First-principles data

r2SCAN+rVV10 predicts that the band of the Ge-C stretch of CH3 bonded to Ge (one mode per cell) at the reacting site before the step CH3* + H* → CH4(g) (at two bonded surface atoms (Ge-CH3 and Ge-H)) on otherwise H-covered Si(110) (1.3 nm² cell) (remark: not checked against measurements) has an infrared intensity per cell for polarization perpendicular to the surface of 2.2 km/mol.
r2SCAN+rVV10 predicts that the band of the bend of OH bonded to Si (mixed with the Si-O stretch of OH bonded to Si; the lower in wavenumber of 2 such; one mode per cell) at the reacting site before the step O-SiMe3* + AlMe2(OiPr) → O-AlMe(OiPr)* + SiMe4 (earlier: SiMe3(NMe2) binds at O-H and loses NMe2 as HNMe2) on α-cristobalite SiO2(101) surface with 4.9 single silanol groups per nm² (1.6 nm² cell) (remark: not checked against measurements) has an infrared intensity per cell for polarization perpendicular to the surface of 0.0 km/mol.